RTP (RbTiO(PO4)): calculated and measured properties

Density
- calculated, r²SCAN: 3.63 g/cm³
- calculated, GGA-PBEsol: 3.644 g/cm³
- lab: 3.64 g/cm³ (KTP type)
- lab: 3.6 g/cm³ (orthorhombic, single crystal)